Simulation summary

crystal; space group; functional; result
HfRuSi; Ima2; DFT-r2SCAN; "Ru–Si nearest-neighbor distance 2.45 Å; Hf–Si nearest-neighbor distance 2.70 Å"
NbCoTlS3; #11; DFT-r2SCAN; "Co–S nearest-neighbor distance 2.24 Å; Nb–S nearest-neighbor distance 2.41 Å; Tl–S nearest-neighbor distance 3.06 Å"
YBaNaCl6; #163; r²SCAN+rVV10; "Y–Cl nearest-neighbor distance 2.64 Å; Na–Cl nearest-neighbor distance 2.75 Å; Ba–Cl nearest-neighbor distance 3.07 Å"
AuCuAg2F6; #2; DFT-r2SCAN; "Cu–F nearest-neighbor distance 1.87 Å; Au–F nearest-neighbor distance 2.10 Å; Ag–F nearest-neighbor distance 2.27 Å"
Al3Pt2Sr2; #12; DFT-r2SCAN; "Pt–Al nearest-neighbor distance 2.56 Å; Sr–Pt nearest-neighbor distance 3.13 Å"
ULiRbTe3; #63; r²SCAN+rVV10; "Li–Te nearest-neighbor distance 2.72 Å; U–Te nearest-neighbor distance 3.07 Å; Rb–Te nearest-neighbor distance 3.64 Å"
Ti4PN2; #63; DFT-r2SCAN; "Ti–N nearest-neighbor distance 2.03 Å; Ti–P nearest-neighbor distance 2.42 Å"
AuPd2La3; #167; DFT-r2SCAN; "Pd–Au nearest-neighbor distance 2.91 Å; La–Pd nearest-neighbor distance 2.99 Å"
Sr2PdIn2; C2/m; DFT-r2SCAN; "Pd–In nearest-neighbor distance 2.73 Å; Sr–Pd nearest-neighbor distance 3.35 Å"
AlAu2Pd5; #139; DFT-r2SCAN; "Pd–Al nearest-neighbor distance 2.69 Å; NN Pd–Pd separation 2.69 Å; NN Au–Au separation 2.82 Å"
SiCCl3F3; #12; r²SCAN+rVV10; "C–F nearest-neighbor distance 1.35 Å; Si–C nearest-neighbor distance 1.92 Å; Si–Cl nearest-neighbor distance 2.01 Å"
GaRuY; #62; DFT-r2SCAN; "Ru–Ga nearest-neighbor distance 2.55 Å; Y–Ru nearest-neighbor distance 2.91 Å"
La5As4Te; Immm; r²SCAN+rVV10; "La–As nearest-neighbor distance 3.00 Å; La–Te nearest-neighbor distance 3.12 Å"
CuNiRhO4; Imma; r²SCAN+U; "Cu–O nearest-neighbor distance 1.94 Å; Rh–O nearest-neighbor distance 1.99 Å; Ni–O nearest-neighbor distance 2.00 Å"
VCs2Se3; #63; r²SCAN+rVV10; "V–Se nearest-neighbor distance 2.30 Å; Cs–Se nearest-neighbor distance 3.57 Å"
Cs2GaBr5; I4mm; r²SCAN+rVV10; "Ga–Br nearest-neighbor distance 2.36 Å; Cs–Br nearest-neighbor distance 3.72 Å"